As2LaTi in R-3m, #166 by PBEsol (remark: without LO-TO splitting) => highest phonon wavenumber at q = 0 (without LO–TO splitting) 256 cm-1
F6Na8S in R-3, #148 by r²SCAN (remark: without LO-TO splitting) => highest phonon wavenumber at q = 0 (without LO–TO splitting) 332 cm-1